DFT results

1. MnPtGa (space group F-43m), on the lattice of MnPtSb: PBEsol mean NN distance 2.659 angstrom, average Ga-site bond length (4 nearest neighbors) 2.659 angstrom
2. CrPSe₄, free-standing 2D crystal, biaxial strain ε∥ = -2.4%: PBEsol mean NN distance 2.257 angstrom, geometric thickness (center to center of the outermost atoms) 3.945 angstrom, min. Se–1NN distance 2.188 angstrom, maximum first-shell Se–neighbour separation r_max 2.503 angstrom
3. InGaS₃ (space group R3c): PBE (remark: doubtful) mean NN distance 2.436 angstrom, min. S–1NN distance 2.399 angstrom
4. PtNiGeSi (space group P21/m), +3% uniaxial strain along [010], other dimensions held: r2SCAN mean NN distance 2.383 angstrom, min. Pt–1NN distance 2.417 angstrom, maximum first-shell Pt–neighbour separation r_max 2.949 angstrom
5. Al₃BSb₄ (space group P4̄3m), ε = -3% along [001], all other strain components zero: PBE mean NN distance 2.464 angstrom, min. Sb–1NN distance 2.351 angstrom, maximum first-shell Sb–neighbour separation r_max 2.658 angstrom
6. MnPTe₃, free-standing 2D crystal, biaxial strain ε∥ = +3%: LDA mean NN distance 2.505 angstrom, geometric thickness (center to center of the outermost atoms) 2.974 angstrom, min. Mn–1NN distance 2.587 angstrom, maximum first-shell Mn–neighbour separation r_max 2.587 angstrom
7. NbSnSe₄, free-standing 2D crystal: LDA mean NN distance 2.596 angstrom, geometric thickness (center to center of the outermost atoms) 3.142 angstrom, cell parameter a 3.516 angstrom, cell length b 6.724 angstrom, average Nb-site bond length (6 nearest neighbors) 2.578 angstrom
8. InAl2N3 (space group P3m1), +3% uniaxial strain along [11-20], other dimensions held: PBE mean NN distance 1.944 angstrom, min. Al–1NN distance 1.879 angstrom, maximum first-shell Al–neighbour separation r_max 2.009 angstrom